PBEsol run on Hg11Ga4P4Cl16 (space group C2/m), -2% [001] uniaxial strain finished: calculated Eg^dir = 2.635 eV
rev-vdW-DF2 run on SrGeS2 (space group Pmc21) finished: E_form = -1.4 eV atom⁻¹